Simulation summary

Compound	Space group	Case	Theory	Remark	Result
4H-SiC	P63mc	Cl on C's site next to Ti on Si's site, 4H polytype, charge -1, spin 1, on the quasi-cubic site of C and the quasi-cubic site of Si, about Cs symmetry, nucleus: Si with 3 C at 1.82 to 1.84 Å and 1 Cl at 2.22 Å, 3.8 Å from the atom with the most spin, mean of 2 alike	r2SCAN on HSE06 geometries	-	Voronoi spin population of the atom 0.035 electrons
rutile O$_2$Ti	P4$_2$/mnm, tetragonal	technetium substitutional on titanium, charge -2, spin 3/2, about Cs symmetry, nucleus: Ti with 6 O at 1.87 to 2.02 Å, 3.56 Å from the atom with the most spin	HSE06	this charge is never the stable one	Voronoi spin population of the atom 0.103 electrons; s-orbital spin population in the atom's PAW sphere 0.002 electrons; PAW-sphere p spin population of the atom 0.001 electrons; atomic d spin population ρ$_d$ (PAW sphere) 0.103 electrons